Computed values

Within DFT-r2SCAN, Bi₂InPd₅ (space group I4/mmm) is found to have a plasma energy ħω_p of 4.85 eV, a v_F,rms of 7.22 ×10⁵ m/s, a figure of merit ρ_0λ of 15.9 ×10⁻¹⁶ Ω m², a plasma frequency along the direction where it is lowest of 4.75 eV, a Drude plasma energy (maximum over directions) of 5.03 eV and a resistivity–mean free path product along the best axis of 14.2 ×10⁻¹⁶ Ω m². Ba3Au9Sn2 (space group Immm) was studied in DFT-r2SCAN, where its plasma energy ħω_p equals 3.58 eV, its v_F,rms equals 6.11 ×10⁵ m/s, its figure of merit ρ_0λ equals 26.1 ×10⁻¹⁶ Ω m², its plasma frequency along the direction where it is lowest equals 3.22 eV, its Drude plasma energy (maximum over directions) equals 3.93 eV and its resistivity–mean free path product along the best axis equals 21.3 ×10⁻¹⁶ Ω m². Ta2WRh (space group P4/mmm) was studied in DFT-r2SCAN, where its plasma energy ħω_p equals 5.03 eV, its v_F,rms equals 4.99 ×10⁵ m/s, its figure of merit ρ_0λ equals 10.1 ×10⁻¹⁶ Ω m², its plasma frequency along the direction where it is lowest equals 4.88 eV, its Drude plasma energy (maximum over directions) equals 5.11 eV and its resistivity–mean free path product along the best axis equals 9.74 ×10⁻¹⁶ Ω m². Within DFT-r2SCAN, Co₇Cu₂Y₃ (space group R3̄m) is found to have a plasma energy ħω_p of 3.41 eV, a v_F,rms of 3.82 ×10⁵ m/s, a figure of merit ρ_0λ of 18.0 ×10⁻¹⁶ Ω m², a plasma frequency along the direction where it is lowest of 3.35 eV, a Drude plasma energy (maximum over directions) of 3.53 eV and a resistivity–mean free path product along the best axis of 17.0 ×10⁻¹⁶ Ω m².